Calculated properties

DFT-PBEsol predicts that Sc2ZnAl (P4/mmm, No. 123) (+2% (110) biaxial strain) (remark: without LO-TO splitting) has an ω_max(Γ) of 268 cm⁻¹. DFT-r2SCAN gives GdGaO3 (C2/m) a net spin moment of 1.40 μ_B/atom. HLE17 gives SnTi2S6 (C2/m) an electron effective mass of 0.92 m_e. DFT (LDA) gives RbKAu2C4 (I4/mmm) a calculated E_g of 1.92 eV.